According to r²SCAN, a Zn atom (bonded to 5 O; 3.15 Å from the defect) at an O vacancy (charge 0; the missing O was bonded to 2 Ga and 1 Zn; nearest metals Ga at 1.6 Å, Zn at 1.6 Å, Ga at 1.7 Å, Zn at 3.1 Å and In at 3.3 Å) in InGaZnO4 in the amorphous state (remark: not checked against measurements; a learned potential made the glass; with the core hole its sign may differ) has an initial-state chemical shift of the Zn 1s binding energy from its mean in the defect-free film of 0.10 eV and a change in the atom's initial-state Zn 1s binding energy on introducing the defect of 0.26 eV. According to r²SCAN, a Zn atom (bonded to 4 O; to 5 O without the defect; 3.95 Å from the defect) at interstitial H (charge -1; as a hydroxyl; nearest metals Ga at 2.4 Å, Zn at 2.4 Å, Zn at 2.7 Å, Zn at 3.1 Å and Zn at 3.2 Å) in a-GaZnO (Ga:Zn = 1:1) (remark: not checked against measurements; a learned potential made the glass; metals trap two of the electrons, and in HSE06 such forms are almost never as stable as charge +1; includes a lasting rearrangement of the glass; without the cell's charged background, about 0.2 eV higher per unit of positive charge; with the core hole its sign may differ) has an initial-state chemical shift of the Zn 1s binding energy from its mean in the defect-free film of -0.06 eV and a change in the atom's initial-state Zn 1s binding energy on introducing the defect of -0.01 eV.